First-principles data

rhombohedral KAsF₆(11-20) surface in R-3m, 15.0 Å film by DFT-PBEsol → ionization energy 9.53 eV
rhombohedral CdGa₄Bi₄S(010) surface in R3m, 8.9 Å film by BEEF-vdW → ionization energy 4.56 eV
Ga6P2As3Sb in Cm, (010) surface, 6.0 Å film by DFT (LDA) → ionization energy 5.34 eV
monoclinic K₂TiBr₄I₂(001) surface in C2/m, 6.2 Å film by TPSS → ionization energy 6.05 eV
orthorhombic Rb₂PdCl₃I(110) surface in Amm2, 10.3 Å film by DFT-r2SCAN → ionization energy 5.29 eV
orthorhombic CuGa₂AsSe₂(010) surface in Cmc2₁, 3.4 Å film by HSEsol → ionization energy 5.85 eV
monoclinic YScIn₂N₄(010) surface in P2₁/m, 6.6 Å film by DFT-r2SCAN → ionization energy 4.19 eV
trigonal InGeGaTe₃(11-20) surface in P3m1, 4.2 Å film by DFT-PBEsol → ionization energy 5.02 eV
orthorhombic AuInTe₂ in Pccm, 2D slab, 2 layers by HSE06+D3 → ionization energy 5.95 eV
SrHI, selenium incorporated on the iodine sublattice (SeI) in a sheet, 1 in 8 by HISS (remark: doubtful) → ionization energy 7.47 eV
PbSn4Se5 in C2/m, (100) surface, 12.2 Å film by LAK (remark: doubtful: the cells may differ in a second way, such as a distortion that only some of them made, so their differences needn't come from the stated change) → ionization energy 5.04 eV
tetragonal ordered GaAs₀.₈Sb₀.₂(100) surface in I-4, 9.1 Å film by r2SCAN+D3(BJ)-ATM → ionization energy 4.80 eV
orthorhombic ordered Hf₀.₅Ti₀.₅Se₂(110) surface in Imma, 5.2 Å film by DFT-r2SCAN → ionization energy 5.84 eV
orthorhombic BiInS₃(001) surface in Pnma, 19.5 Å film by WC → ionization energy 5.90 eV
Ga4GeSb2Te in I-42m, (100) surface, 9.0 Å film by HISS → ionization energy 4.67 eV
CsMgI3 in P63/mmc, (10-10) surface, 21.1 Å film by DFT-HSE06 → ionization energy 5.93 eV